r²SCAN+rVV10 predicts that CO on bare θ-TaN(0001) with an Ta outermost layer (adsorbed without dissociation, 1.12/nm²) (remark: a lower site may have been missed; the surface is metastable, as it has a lower form) has a shortest bond from adsorbate O to surface Ta of 2.20 Å, a shortest bond from adsorbate C to surface Ta of 2.01 Å and a largest change in C-O bond length on adsorption of 0.237 Å.